Computed values

α-Al2O3 in R-3c, C on Al's site next to Ge on Al's site, in its lowest form at each charge; HSE06 (remark: the supercell may bias an open shell's anisotropy; a charge isn't stable at this strain; not checked against measurements); defect level E(+1/0) − E_v, (001) biaxial strain of +2% 4.408 eV
monoclinic hafnium oxide in P21/c, Si(Hf)–Ta(Hf) center, lowest-energy structure taken separately for each charge; HSE06 (remark: the supercell may bias an open shell's anisotropy; its two charges lie on unlike sites or axes; a charge isn't stable at this strain; not checked against measurements); defect level E(+1/0) − E_v, (001) biaxial strain of +2% 4.641 eV